trigonal Ga₅YN₆ (P3m1) by DFT-r2SCAN (remark: doubtful: it includes the strain energy of another functional's geometry) → energy of formation -0.71 eV per atom
rhombohedral CoPtSi₄ (R3̄m) by DFT-r2SCAN → energy of formation -0.42 eV per atom
tetragonal BaTi₃O₆ (P4/mmm) by DFT-PBEsol (remark: doubtful: it includes the strain energy of another functional's geometry) → energy of formation -2.75 eV per atom
trigonal Al₆P₃As₂Sb (P3m1) by PET-OMAD-S (machine-learned potential) → energy of formation -0.41 eV per atom
tetragonal SnGeSi₁₄ (P4̄m2) by PET-OMat-S (machine-learned potential) → energy of formation 0.04 eV per atom
trigonal HfZrTiO₆ (P3m1) by r2SCAN+rVV10 (remark: doubtful: it includes the strain energy of another functional's geometry) → energy of formation -3.60 eV per atom
Mn3Co4AgO12 (Im-3) by PBE+U → energy of formation -1.35 eV per atom
monoclinic IrPdNi₂Ge₄ (Pm) by DFT-PBE (remark: doubtful: it includes the strain energy of another functional's geometry) → energy of formation -0.32 eV per atom
TiNb2N3 (P4/mmm) by PET-OMat-S (machine-learned potential) → energy of formation -1.19 eV per atom
trigonal Ge₂SbInTe₅ (P3m1), P3m1 atomic arrangement with 10% mixed pairs by PET-OMat-S (machine-learned potential) (remark: doubtful: it includes the strain energy of another functional's geometry) → energy of formation -0.14 eV per atom
trigonal MoTaS₂Se₂ (P3m1) by PBE+D3(BJ) → energy of formation -0.89 eV per atom
tetragonal LiGaO₂ (P4₁2₁2) by MACE-MPA-0+D3(BJ) (machine-learned potential) → energy of formation -2.21 eV per atom
monoclinic Ta₃Mo₄ (C2/m) by SCAN (remark: doubtful: it includes the strain energy of another functional's geometry) → energy of formation -0.18 eV per atom
orthorhombic BaPbZr₂O₆ (Amm2) by TPSS (remark: doubtful: it includes the strain energy of another functional's geometry) → energy of formation -2.96 eV per atom
orthorhombic PbSrCuO₃ (Imm2) by DFT (LDA) → energy of formation -1.71 eV per atom
LiInO2 (R-3m) by DFT (LDA) → energy of formation -1.99 eV per atom